r²SCAN predicts that FeB2 (iron diboride) (No. 62) has a density of 6.06 g/cm³ and a cohesive energy of 5.82 eV/atom.

r²SCAN gives CaGa (No. 63) a density of 3.54 g/cm³, an energy above competing phases of -3 meV/atom, a cohesive energy of 3.01 eV/atom and a states at Fermi level of 0.45 per eV per atom.

r²SCAN predicts that Ta4AgSe2 (I4/mmm) has a density of 12.78 g/cm³, an energy above competing phases of 152 meV/atom, a cohesive energy of 5.98 eV/atom and a states at Fermi level of 0.43 per eV per atom.

LDA gives TaIr2 (No. 62) a density of 21.10 g/cm³, an energy above competing phases of 47 meV/atom and a states at Fermi level of 0.54 per eV per atom.

r²SCAN+U+rVV10 gives Cu2TiSi4O12 (No. 12) a density of 3.53 g/cm³ and an energy above competing phases of 58 meV/atom.

r²SCAN gives AgMg19Ge20N40 (No. 1) a density of 4.54 g/cm³, an energy above competing phases of 33 meV/atom and a cohesive energy of 4.48 eV/atom.

r²SCAN predicts that ordered Na0.5Li0.5Hf0.5Zr1.5N3 (No. 151) has a density of 6.54 g/cm³, an energy above competing phases of 47 meV/atom and a cohesive energy of 6.20 eV/atom.

r²SCAN+rVV10 gives Sc2CI2 (No. 164) a density of 5.11 g/cm³, an energy above competing phases of 24 meV/atom and a cohesive energy of 4.91 eV/atom.

r²SCAN+U predicts that SrCa15SmCu31O64 (No. 1) has a density of 5.11 g/cm³ and an energy above competing phases of 21 meV/atom.

r²SCAN gives ZrSi (Cmcm) (no spin) a density of 5.43 g/cm³, a cohesive energy of 6.06 eV/atom and a states at Fermi level of 0.354 per eV per atom. Experiment gives ZrSi (phase not stated) a density of 5.56 g/cm³ (X-ray).

r²SCAN predicts that Zr6Al4N3 (No. 63) has a density of 5.69 g/cm³, an energy above competing phases of 77 meV/atom, a cohesive energy of 5.97 eV/atom and a states at Fermi level of 0.33 per eV per atom.

r²SCAN gives Ta55Sb8Se10 (No. 139) a density of 13.62 g/cm³, an energy above competing phases of 51 meV/atom, a cohesive energy of 6.88 eV/atom and a states at Fermi level of 0.60 per eV per atom.

r²SCAN+rVV10 gives Zr5TiMo12O47Se (P1) a density of 4.02 g/cm³, an energy above competing phases of 57 meV/atom and a cohesive energy of 6.15 eV/atom.

r²SCAN+rVV10 predicts that ordered CdTe0.75S0.25 (No. 160) has a density of 5.60 g/cm³, an energy above competing phases of 37 meV/atom and a cohesive energy of 2.54 eV/atom.

r²SCAN+rVV10 gives SiAsSe (No. 14) a density of 4.05 g/cm³, an energy above competing phases of -4 meV/atom and a cohesive energy of 3.83 eV/atom.

r²SCAN gives Na2BeO2 (sodium beryllate) (No. 72) a density of 2.86 g/cm³, an energy above competing phases of -9 meV/atom and a cohesive energy of 4.40 eV/atom.

r²SCAN gives TiNi2Pt10Zn3 (No. 123) a density of 16.84 g/cm³, an energy above competing phases of 19 meV/atom, a cohesive energy of 5.22 eV/atom and a states at Fermi level of 0.64 per eV per atom.

r²SCAN predicts that HfNi6Si4 (No. 187) has a density of 8.12 g/cm³, an energy above competing phases of -3 meV/atom, a cohesive energy of 5.46 eV/atom and a states at Fermi level of 0.67 per eV per atom.

r²SCAN+U gives Ni9Al2O12 (No. 12) a density of 6.08 g/cm³ and an energy above competing phases of 47 meV/atom.

r²SCAN+rVV10 gives YZnAsO (No. 186) a density of 5.81 g/cm³, an energy above competing phases of 114 meV/atom and a cohesive energy of 4.92 eV/atom.

r²SCAN+U gives CrTiO5 (No. 62) a density of 3.14 g/cm³ and an energy above competing phases of 48 meV/atom.

r²SCAN+U gives Ca2Ni5O12 (P-1) a density of 4.41 g/cm³ and an energy above competing phases of 73 meV/atom.

r²SCAN predicts that zinc-blende cadmium telluride has a density of 5.65 g/cm³, an energy above competing phases of -333 meV/atom and a cohesive energy of 2.24 eV/atom. In the lab, it shows a density of 5.86 g/cm³ (cubic) and a cohesive energy of 99 kcal/mol (ZnS type, atomization enthalpy at 298 K, thermochemical cycle).

r²SCAN+rVV10 predicts that Ba5Ru2O9(O2) (No. 15) has a density of 6.45 g/cm³, an energy above competing phases of -30 meV/atom and a cohesive energy of 5.44 eV/atom.